DFT results

crystal	space group	case	method	remark	electron affinity [eV]
CaAgSb	Pnma	(100) surface, ending in Ca over Ag, from the bulk band edges	HSE	The ionisation energy lies outside the usual range, so it may be wrong	1.49
Cu1 N3(100)	I4_1/amd, #141	top layer N, then CuN, from the bulk band edges	HSE	-	3.54
Ag1 Al1 S1 Se1(11-1)	Cc, #9	top layer Se, then Al, from the bulk band edges	HSE	-	3.96
Fe1 P1 Se1(010)	P2_1/c, #14	top layer PSe, then Fe, from the bulk band edges	HSE	-	4.62
Al1 Cs3 P2(10-1)	P2_1/c, #14	top layer Cs, then Cs and 2 Cs, from the bulk band edges	HSE	-	0.27
H3 Sm1(10-11)	P-3c1, #165	top layer 2 H, then H and Sm, from the bulk band edges	HSE	4f levels left out	3.89
AgPdGaO4	Imma	(110) surface, ending in half a plane of Ag over 2 O, from the bulk band edges	r²SCAN	-	5.22
Rb2Ni(H2P2O7)2·2H2O	P-1	(001) surface, ending in O over HO, from the bulk band edges	HSE	-	1.86
rock-salt CsF(210)	-	top layer half a plane of CsF, then CsF, from the bulk band edges	HSE	-	-0.54
Zr2N2Se	P63/mmc	(10-12) surface, ending in Zr over N, from the bulk band edges	r²SCAN	-	3.41
alpha-MgH2	P42/mnm	(101) surface, ending in H over Mg, from the bulk band edges	HSE	-	1.97
B1 Cu1 S1 Se1(011)	I2_12_12_1, #24	top layer Cu, then Se, from the bulk band edges	r²SCAN	-	3.01